Computed values

We ran r²SCAN on α-calcium pentafluoroaluminate (space group C2/c) and found that its elastic constant C46 is -17.2 GPa.
We ran r²SCAN+rVV10 on triclinic C13H16N2O2S (space group P-1) and found that its atomic volume is 9 Å³/atom.
We ran r²SCAN on orthorhombic Li6Au5Cd (space group Immm) and found that its ħω_p (intraband, unscreened) is 7.07 eV, its minimum unscreened plasma energy over polarizations is 6.65 eV, its position of the lowest plasmon resonance is 7.46 eV, its −ε_1/ε_2 at 633 nm is 1.3, its solar absorptance of an opaque sample is 20 % and its VLT (10 nm film) is 24 %.
When monoclinic Sr2InSbP (space group P2_1/m) is calculated with r²SCAN+rVV10, the abs(C_Q) for Sb is 230 MHz, the highest nuclear quadrupole resonance frequency of antimony is 69.1 MHz, the zz component of the P electric-field-gradient tensor in its principal axis system is 6.34 ×10²¹ V/m² and the EFG asymmetry (P) is 0.36.
When monoclinic Ag3PuCl8 (space group C2/m) is calculated with r²SCAN+rVV10, the N(E_F) including spin-orbit coupling is 0.55 per eV per atom.
When monoclinic La3Mg2Ag4 (space group C2/m) is calculated with r²SCAN, the nearest-neighbour Mg–Ag distance is 2.83 Å and the nearest-neighbour La–Ag distance is 3.13 Å.
When tetragonal Cu3Ag4 (space group I4/mmm) is calculated with r²SCAN, the Fermi-level DOS projected onto Cu 3d orbitals (per eV per Cu atom) is 0.090 and the Fermi-level DOS projected onto Ag 4d orbitals (per eV per Ag atom) is 0.042.
When tetragonal YMg4Pd5 (space group P4/mmm) is calculated with r²SCAN, the bare plasma frequency ω_pl is 5.64 eV, the √⟨v_F²⟩ is 7.21 ×10⁵ m/s, the interconnect figure of merit ρλ is 12.1 ×10⁻¹⁶ Ω m², the minimum plasma frequency is 5.57 eV, the maximum plasma frequency is 5.67 eV and the ρλ along the most favorable axis is 11.8 ×10⁻¹⁶ Ω m².